DFT results

BiSc(BO3)2 [R-3] by G0W0 with spin-orbit coupling → theoretical bandgap 5.2 eV
rhombohedral PtInTe [R$\bar{3}$m] by r²SCAN+rVV10 → theoretical bandgap 0.0 eV
Zr4V4Ge3Si [Cmcm] by r2SCAN → theoretical bandgap 0.0 eV
orthorhombic Sr$_{8}$Ca$_{7}$CuO$_{16}$ [Fmmm] by r²SCAN0 → theoretical bandgap 4.6 eV
tetragonal MgHfPt$_{2}$Sb$_{2}$ [P$\bar{4}$m2] by r²SCAN+rVV10 → theoretical bandgap 0.0 eV
rhombohedral Hf$_{2}$PdPtAlSb [R3m] by HSE06 → theoretical bandgap 1.2 eV
Re7NiSi8 [R3] by r2SCAN → theoretical bandgap 0.0 eV
TlLu7Ge4O20 [P1] by HSE06 → theoretical bandgap 3.9 eV